Computed values

crystal	space group	case	functional	theoretical band gap [eV]	expt.
Ba2Ag2S2Se	C2/m, no. 12	-	r2SCAN	1.41	-
NiCu2Sn4 (0 0 1)	C2/m, no. 12	15.4 Å film	HSE12	0.00	-
W5Mo3 (10-10)	R32, no. 155	6.1 Å film	HSE06	0.00	-
CrP4 (chromium tetraphosphide)	C2/c, no. 15	(0 0 1) surface plane, 10.6 Å film	PBEsol	0.00	-
SrPd2P4 (1 0 0)	I4/mmm, no. 139	3.4 Å film	mBEEF	0.00	-
CoNiAs (10-10)	P-62m, no. 189	10.4 Å film	HSE06	0.00	-
Nb4NiPt	P4mm, no. 99	-	PBEsol	0.00	-
tetragonal chromium monoboride	-	-	r2SCAN	0.00	CrB (orthorhombic, Bf type, Cmcm): band gap = 0 eV (metallic, no gap)